Task: estimate the HSE06 hybrid DFT result for LiMo3Re3Te8 (No. 146).
Answer: calculated Eg (direct) 1.31 eV

Task: estimate the r2SCAN meta-GGA result for a dilute Bi solute in Y7Ga16Bi (P6/mmm).
Answer: solute-vacancy binding energy 1.53 eV

Task: estimate the r2SCAN meta-GGA result for Au2CuAl (No. 225).
Answer: volume 15.1 A^3/atom

Q: What does PBE0 give for Lu3YO6 (No. 148)?
A: The formation enthalpy is -3.66 eV per atom.

Task: estimate the r²SCAN+rVV10 result for hexagonal Sb2Te (P-3m1).
Answer: volume 31.8 A^3/atom

Task: estimate the DFT-LDA result for AlN.
Answer: shear modulus G 124 GPa and modulus of elasticity 312 GPa
Experimentally, it has a shear modulus of 130.8 GPa and a Young's modulus of 330 GPa (commercial ceramic).

Q: What does RPBE give for a (001)-oriented CaCo7Si3 surface (No. 129)?
A: The H adsorption energy (RPBE) is -0.15 eV.

Task: estimate the r2SCAN meta-GGA result for K3InS3 (No. 12).
Answer: shear modulus G 10 GPa and modulus of elasticity 27 GPa